pristine TiN(100), surface Ti atom (bonded to H and 5 N; level with the adsorbate-free surface's top heavy atom) beside the adsorbed product of the step H2O → OH* + H* (H2O dissociates at a bond to H), coverage 0.86 per nm² by r²SCAN ΔSCF on r²SCAN+rVV10 geometries (remark: its lab check passed, but had no case like this; the product may have lower forms) -> core-level Ti 2p3/2 binding-energy shift (relative to the substrate's own line) 0.25 eV, initial-state part of the Ti 2p3/2 shift (relative to the substrate's own line) 0.19 eV, final-state (screening) part of the Ti 2p3/2 shift (relative to the substrate's own line) 0.06 eV
bare rutile TiO2(110), surface Ti atom (bonded to 5 O, and to O of the adsorbate; 1.0 Å below the adsorbate-free surface's top heavy atom) beside the adsorbed product of the step H2O → OH* + H* (H2O dissociates at a bond to H), coverage 0.87 per nm² by HSE06 ΔSCF on r²SCAN+rVV10 geometries (remark: the product may have lower forms; less sure, as electrons probably drifted into a level that the hole pulls down; less sure for a transition metal in a compound) -> core-level Ti 2p3/2 binding-energy shift (relative to the substrate's own line) 0.29 eV
a-Ta2O5 with OH coverage of 4.7 nm⁻², Ti atom (in C9H21O3Ti; bonded to 3 O, and to 3 O of the surface) of the adsorbed product of the step O-H* + Ti(OiPr)4 → O-Ti(OiPr)3* + iPrOH, coverage 0.79 per nm² by HSE06 ΔSCF on r²SCAN+rVV10 geometries (remark: not checked against measurements; one small patch, and a learned potential made the glass; the surface is metastable, as it has a lower form; the product may have lower forms; less sure for a transition metal in a compound) -> core-level Ti 2p3/2 binding-energy shift (relative to Ti bonded to 4 O in gaseous Ti(OiPr)4) 0.15 eV
pristine C54 TiSi2(001), surface Ti atom (bonded to 7 Si, and to N and Ti of the adsorbate; 0.2 Å above the adsorbate-free surface's top heavy atom) beside reacted Ti(NEtMe)4 (split into C9H24N3Ti (on Si and Ti) and C3H8N (on Ti)), coverage 0.64 per nm² by RPBE ΔSCF on r²SCAN+rVV10 geometries (remark: its lab check passed, but had no case like this; the thin slab distorts; the surface is metastable, as it has a lower form; other products may be lower) -> core-level Ti 2p3/2 binding-energy shift (relative to the substrate's own line) 0.79 eV